First-principles data

Task: estimate the r²SCAN, of the electrons alone, at long wavelengths result for Ta(TeO3)2Cl in R-3m.
Answer: optical birefringence 0.257 and refractive index 2.118

Q: What does r²SCAN, of the electrons alone give for YScBrCl2 in C2/m?
A: The optical birefringence is 0.817 and the refractive index is 2.474.